formula	space group	system	theory	remark	result	experimental value
K3Nb3O6(BO3)2	P-62m	(10-11) surface, ending in half a plane of NbO over K, from the bulk band edges	DFT-HSE06	-	electron affinity 3.0 eV	-
CoNiMnGa	Fm-3m	random alloy	DFT-r2SCAN	-	formation energy -0.4 eV per atom	-
indium sesquiselenide	Imm2, no. 44	Cr<sub>In</sub>, optimal growth conditions for forming the defect	r²SCAN+rVV10 with HSE06 band edges	-	formation energy with Fermi level in mid gap 1.45 eV	-
Ti<sub>3</sub>SiN<sub>2</sub>	P6<sub>3</sub>/mmc, no. 194	isolated Co solute atom	DFT-r2SCAN	it replaces Si	heat of solution at saturation 0.74 eV; change of volume 0.8 Å³ per solute atom; solute moment 1.4 μB	-
CdGaSbS	R3m, no. 160	N<sub>S</sub>	DFT-HSE06	-	transition level above valence band (0/-1) 0.03 eV; transition level below conduction band (0/-1) 0.88 eV	-
YBi12O20	I23	(110) surface, ending in Bi over 2 O	DFT-r2SCAN	-	outer atoms move out from slab middle (Bi) 0.00 Å	-
(H<sub>3</sub>O)<sub>2</sub>ZrF<sub>6</sub>	C2/c, no. 15	(11-2) face, F termination above F, H and F	r²SCAN+rVV10	-	tensile surface stress averaged over directions 0.3 N/m	-
BaSi<sub>2</sub>O<sub>2</sub>N<sub>2</sub>	Pbcn, no. 60	vanadium substituting for Si	r²SCAN with HSE06 band edges	-	transition level above valence band (+1/0) 2.49 eV; transition level below conduction band (+1/0) 1.95 eV; transition level above valence band (0/-1) 3.58 eV; transition level below conduction band (0/-1) 0.86 eV	-
triclinic tungstic oxide	P-1, no. 2	Li<sub>i</sub>	DFT-HSE06	-	transition level above valence band (+1/0) 2.97 eV; transition level below conduction band (+1/0) 0.00 eV	-
CuGaTeS	Cc	(010) surface, ending in Cu over TeS	DFT-r2SCAN	-	outer atoms move out from slab middle (Cu) -0.73 Å	-
CdS	P63mc	(10-10) surface, ending in CdS over CdS, from the bulk band edges	DFT-HSE06	-	ionization energy 7.0 eV	CdS (phase not stated): ionisation energy = 7.26 eV (photothreshold)
YMoO<sub>4</sub>	C2/c, no. 15	(11-1) face, a half-occupied layer of O termination above Mo, from the bulk band edges	DFT-HSE06	-	electron affinity 5.4 eV	-
Sr<sub>4</sub>SbAsO	I4mm, no. 107	C<sub>As</sub>	r²SCAN+rVV10 with HSE06 band edges	-	zero phonon line (hole capture at charge -1) 0.94 eV; relaxation energy (hole capture at charge -1) 0.43 eV; mean phonon energy (hole capture at charge -1) 27 meV; lower bound on the Huang Rhys factor (hole capture at charge -1) 15.9; classical barrier to nonradiative capture (hole capture at charge -1) 0.15 eV; emission peak if radiative (hole capture at charge -1) 0.51 eV	-
AgIn(SO<sub>4</sub>)<sub>2</sub>	C2/m, no. 12	C<sub>O</sub>, Wyckoff position 4i (0.25, 0, 0.44), at the chemical potential limit that most favours the defect	r²SCAN with HSE06 band edges	-	formation energy with Fermi level in mid gap 5.92 eV	-
AgHg<sub>2</sub>BS<sub>4</sub>	Pmn2<sub>1</sub>, no. 31	(100) face, S termination above Hg, from the bulk band edges	DFT-r2SCAN	-	ionization energy 5.9 eV	-
YInF<sub>6</sub>	Fm-3m, no. 225	Mg<sub>In</sub>	r²SCAN with HSE06 band edges	further charges may be stable	emission width at 300 K (electron capture at charge 0) 0.87 eV	-
BiSbTe<sub>3</sub>	P2/m, no. 10	Ta<sub>Bi</sub>	r²SCAN+rVV10 with HSE06 band edges	further charges may be stable	zero phonon line (hole capture at charge +1) 0.37 eV; relaxation energy (hole capture at charge +1) 0.11 eV; emission peak if radiative (hole capture at charge +1) 0.26 eV; emission width at 300 K (hole capture at charge +1) 0.18 eV	-
Ag<sub>2</sub>ZnSiTe<sub>4</sub>	I-4, no. 82	N<sub>Te</sub>	DD-RSH-CAM	-	transition level above valence band (0/-1) 0.04 eV; transition level below conduction band (0/-1) 1.77 eV	-
TiSnO3	P21/m	interstitial Sn	r²SCAN+rVV10 with HSE06 band edges	further charges may be stable	transition level above valence band (+4/+2) 1.05 eV; transition level below conduction band (+4/+2) 2.03 eV; transition level above valence band (+2/+1) 1.87 eV; transition level below conduction band (+2/+1) 1.21 eV; transition level above valence band (+1/0) 2.22 eV; transition level below conduction band (+1/0) 0.86 eV	-
As<sub>2</sub>Te<sub>0.333</sub>Se<sub>2.667</sub>	C2/m, no. 12	random substitutional alloy	r²SCAN+rVV10	-	volume 25 Å³ per atom	-
Ba2Cu(OH)6	P21/c	(010) surface, ending in H over half a plane of O4H2 and BaH	DFT-r2SCAN	-	outer atoms move out from slab middle (H) -0.20 Å	-
Ti2IBr3	Pmn21	-	r²SCAN+U+rVV10	-	volume 29 Å³ per atom	-
orthorhombic SiAs2	Pbam	O on As's site, site 4g at 0.17 0.29 0	DD-RSH-CAM	-	transition level above valence band (+1/0) 0.40 eV; transition level below conduction band (+1/0) 1.12 eV; transition level above valence band (0/-1) 1.05 eV; transition level below conduction band (0/-1) 0.48 eV	-
magnesium monoxide	-	F–vacancy pair moving on the O sublattice, rock-salt, 1+ charge state	RPA+ on r²SCAN's orbitals	At the highest saddle the closed shell isn't the lowest electronic state; this method missed its lab check	migration barrier (in all three dimensions) 4.36 eV	-